Calculations on LiMoSiO4 [Pnma] with r²SCAN+U yield a magnetic moment of 0.00 μB per atom.
Calculations on SrPbLa2Ni2Ru2O12 [P-1, triclinic] with DFT-r2SCAN (remark: the magnetic order is undecided) yield a magnetic moment of 0.00 μB per atom.
With r²SCAN+U, we obtain for YPtGaO5 [P212121] a magnetic moment of 0.00 μB per atom.
With r²SCANh, we obtain for Li2GeS3 (lithium metathiogermanate) [Cc, monoclinic] a magnetic moment of 0.00 μB per atom.